Simulation summary

With r2SCAN meta-GGA, we obtain for a Ga atom (bonded to 5 O; 2.49 Å from the defect) at interstitial H (charge -1; as a hydroxyl; nearest metals Ga at 2.5 Å, Zn at 2.7 Å, In at 2.7 Å, Ga at 3.0 Å and In at 3.0 Å) in amorphous In-Ga-Zn-O (In:Ga:Zn = 1:4:1) (remark: such values missed their lab check; a learned potential made the glass; it may ionize in a larger cell; metals trap two of the electrons, and in HSE06 such forms are almost never as stable as charge +1; includes a lasting rearrangement of the glass) a quadrupole coupling C_Q of ⁷¹Ga of 14.9 MHz and a field-gradient asymmetry η of 0.83. With HSE06 on r2SCAN geometries, we obtain for a Ga atom (bonded to 4 O; 3.31 Å from the defect) at an O vacancy holding two H (charge 0; as two H on metals; the missing O was bonded to 2 Ga and 1 Zn; nearest metals Ga at 1.7 Å, Ga at 1.9 Å, Zn at 2.0 Å, Ga at 3.0 Å and Ga at 3.2 Å) in Ga-Zn-O in the amorphous phase (Ga:Zn at. ratio 5:1) (remark: such values missed their lab check; a learned potential made the glass) a quadrupole coupling C_Q of ⁷¹Ga of -13.9 MHz. With HSE06 on r2SCAN geometries, we obtain for a Ga atom (bonded to 4 O; 3.56 Å from the defect) at interstitial H (charge +1; as a hydroxyl; nearest metals Ga at 2.4 Å, Ga at 2.6 Å, In at 2.8 Å, In at 3.1 Å and Zn at 3.3 Å) in low-density amorphous structure of InGaZnO4 at 5.24 grams per cubic centimetre (remark: such values missed their lab check; a learned potential made the glass; includes a lasting rearrangement of the glass) a quadrupole coupling C_Q of ⁷¹Ga of -6.9 MHz. Calculations on a Ga atom (with a share of the trapped electrons; neighbours O at 1.90, 1.93, 2.16 and 2.19 Å; nearest metal Zn at 2.78 Å; 1.78 Å from the defect) at an O vacancy with one H 2.4 Å away (charge -1; as H on metal; the missing O was bonded to 1 Ga and 3 Zn; the metals nearest to the vacant site are Zn at 1.6 Å, Ga at 1.8 Å, Zn at 2.0 Å, Zn at 2.5 Å and Zn at 3.5 Å) in amorphous Ga-Zn oxide (Ga:Zn = 1:2) with HSE06 on r2SCAN geometries (remark: such values missed their lab check; a learned potential made the glass; metals trap two of the electrons, and in HSE06 such forms are almost never as stable as charge +1) yield a quadrupole coupling C_Q of ⁷¹Ga of 17.2 MHz and a field-gradient asymmetry η of 0.73. With HSE06 on r2SCAN geometries, we obtain for a Ga atom (bonded to 4 O at 1.81 to 1.89 Å) (the higher in coupling of 2 such) in amorphous Ga-Zn oxide (Ga:Zn = 1:1) (defect-free, quenched sample 6) (remark: such values missed their lab check; a learned potential made the glass) a quadrupole coupling C_Q of ⁷¹Ga of -16.8 MHz. Calculations on a Ga atom (bonded to 4 O; 3.42 Å from the defect) at an O vacancy holding one H (charge +1; as H on metal; the missing O was bonded to 3 Ga; nearest metals Ga at 1.9 Å, Ga at 2.2 Å, Ga at 2.5 Å, Ga at 3.4 Å and Ga at 3.4 Å) in In-Ga-O in the amorphous phase (In:Ga at. ratio 1:5) with LAK on r2SCAN geometries (remark: such values missed their lab check; a learned potential made the glass; includes a lasting rearrangement of the glass) yield a quadrupole coupling C_Q of ⁷¹Ga of 22.5 MHz. With LAK on r2SCAN geometries, we obtain for a Ga atom (bonded to 4 O; 3.06 Å from the defect) at interstitial H (charge -1; as a hydroxyl; nearest metals Zn at 2.3 Å, Ga at 2.4 Å, Zn at 2.9 Å, Ga at 2.9 Å and Ga at 3.1 Å) in Ga-Zn-O in the amorphous phase (Ga:Zn at. ratio 2:1) (remark: such values missed their lab check; a learned potential made the glass; metals trap two of the electrons; includes a lasting rearrangement of the glass) a quadrupole coupling C_Q of ⁷¹Ga of 19.8 MHz. With HSE06 on r2SCAN geometries, we obtain for a Ga atom (bonded to 4 O; 3.68 Å from the defect) at an O vacancy (charge +2; the missing O was bonded to 1 In, 1 Ga and 1 Zn; nearest metals In at 2.1 Å, Zn at 2.3 Å, Ga at 2.6 Å, Ga at 3.7 Å and Ga at 3.9 Å) in amorphous In-Ga-Zn-O (In:Ga:Zn = 1:2:1) (remark: such values missed their lab check; a learned potential made the glass) a quadrupole coupling C_Q of ⁷¹Ga of 16.7 MHz. Calculations on a Ga atom (bonded to 5 O at 1.86 to 2.01 Å) in amorphous Ga2O3 (pristine, quenched model 8) with r2SCAN meta-GGA (remark: such values missed their lab check; a learned potential made the glass) yield a quadrupole coupling C_Q of ⁷¹Ga of 10.7 MHz and a field-gradient asymmetry η of 0.26. With HSE06 on r2SCAN geometries, we obtain for a Ga atom (bonded to 4 O at 1.82 to 1.90 Å) in amorphous In-Ga-Zn-O (In:Ga:Zn = 1:1:2) (pristine, quenched model 8) (remark: such values missed their lab check; a learned potential made the glass) a quadrupole coupling C_Q of ⁷¹Ga of 10.9 MHz. With r2SCAN meta-GGA, we obtain for a Ga atom (bonded to 4 O; 2.21 Å from the defect) at interstitial H (charge +1; as a hydroxyl; nearest metals Ga at 2.2 Å, Ga at 2.4 Å, Ga at 2.7 Å, Ga at 2.7 Å and Ga at 2.8 Å) in In-Ga-O in the amorphous phase (In:Ga at. ratio 1:2) (remark: such values missed their lab check; a learned potential made the glass; includes a lasting rearrangement of the glass) a quadrupole coupling C_Q of ⁷¹Ga of -15.5 MHz and a field-gradient asymmetry η of 0.29.